First-principles data

Ti₂NiPdCu₂Al₂ (P4̄m2, tetragonal); r2SCAN meta-GGA; DOS(E_F): 0.44 per eV per atom
Hf₂TiZn₃ (P4/mmm, tetragonal); r2SCAN meta-GGA; absorptive part of the interband relative permittivity at 3 eV: 13; absorptive part of the interband relative permittivity at 5 eV: 7.4
CrMoO3 (R-3); r2SCAN+U; main component V_zz of the EFG tensor at Cr: 0.34 ×10²¹ V/m²; asymmetry parameter of the electric field gradient at Cr: 0.00; absolute value of the nuclear quadrupole coupling constant of chromium: 1.23 MHz; maximum chromium nuclear quadrupole resonance (NQR) frequency: 0.614 MHz; main component V_zz of the EFG tensor at Mo: -2.11 ×10²¹ V/m²; asymmetry parameter of the electric field gradient at Mo: 0.00
Y3Cu8Al3 (Immm); r2SCAN meta-GGA; real part of the dielectric function at 633 nm: -12; ε_2 at 633 nm: 15
PbCdOF2 (Cmcm); HSE06 hybrid DFT; theoretical minimum direct band gap: 3.17 eV; theoretical band gap in the presence of spin-orbit coupling: 3.06 eV; theoretical min. direct gap (incl. SOC): 3.06 eV
La₆Ge₂TeSe₃ (C2/m, monoclinic); r2SCAN+rVV10; main component V_zz of the EFG tensor at Ge: -0.75 ×10²¹ V/m²; asymmetry parameter of the electric field gradient at Ge: 0.92; absolute value of the nuclear quadrupole coupling constant of germanium: 3.57 MHz; maximum germanium nuclear quadrupole resonance (NQR) frequency: 0.553 MHz; main component V_zz of the EFG tensor at Te: -2.45 ×10²¹ V/m²; asymmetry parameter of the electric field gradient at Te: 0.98
NiPd3 (Pnnm); r2SCAN meta-GGA; formation energy: 0.01 eV atom⁻¹
BaCaZnIn (F4̄3m, cubic); r2SCAN meta-GGA; CIELAB lightness: 82; colour parameter a*: -3; b*: -1; chroma (C*_ab): 3
Mo3PtGaN (P213); r2SCAN meta-GGA; N(E_F) with SOC: 0.59 per eV per atom
Cs₄Li₂BiSb (P6̄m2, hexagonal); r2SCAN+rVV10; electron density-of-states effective mass: 0.20 m₀; conduction-band effective DOS at 300 K: 2.2e+18 cm⁻³; energy separation between the two lowest conduction bands: 1.19 eV; m_h*: 2.3 m₀; hole density-of-states effective mass: 3.6 m₀; hole effective density of states (Nv) at 300 K: 1.7e+20 cm⁻³
Ge₅Te₆ (R3̄m, rhombohedral); r2SCAN+rVV10; density ρ: 6.31 g/cc
Ti2InN (R3m); r2SCAN meta-GGA; V/N: 14.3 A^3/atom
C₁₇H₁₃NO₅ (P1̄, triclinic); r2SCAN+rVV10; main component V_zz of the EFG tensor at N: -7.13 ×10²¹ V/m²; asymmetry parameter of the electric field gradient at N: 0.26; absolute value of the nuclear quadrupole coupling constant of nitrogen: 3.52 MHz; maximum nitrogen nuclear quadrupole resonance (NQR) frequency: 2.87 MHz
SrCoRuSi₂ (I4̄m2, tetragonal); r2SCAN meta-GGA; main component V_zz of the EFG tensor at Sr: -6.88 ×10²¹ V/m²; asymmetry parameter of the electric field gradient at Sr: 0.00; absolute value of the nuclear quadrupole coupling constant of strontium: 50.8 MHz; maximum strontium nuclear quadrupole resonance (NQR) frequency: 8.46 MHz; main component V_zz of the EFG tensor at Co: -1.30 ×10²¹ V/m²; asymmetry parameter of the electric field gradient at Co: 0.00
Li₃RaSb₂ (C2/m, monoclinic); r2SCAN with spin–orbit coupling; valence-band spin splitting: 0.00 meV; spin-splitting coefficient α_VB: 0.00 eV Å; conduction-band spin splitting: 0.00 meV; spin-splitting strength α in the conduction band: 0.00 eV Å
Li₂Sc₂PaSe₆ (C2/m, monoclinic); r2SCAN meta-GGA; m_e*: 0.89 m₀